Simulation summary

crystal & functional & ideal work of separation (W$_{sep}$) [J m-2] & shortest interatomic distance across the interface [Å] & interfacial dipole energy [eV] \\
\hline
Pm-3m BaSnO3(100) on P4/nmm SnO(001) & r2SCAN+rVV10 & 0.97 & 2.06 & 0.04 \\
R3m zirconium dichloride (0001)/P2$_1$/c neodymium disulfide (100) interface & r2SCAN+rVV10 & 0.26 & 3.58 & -0.63 \\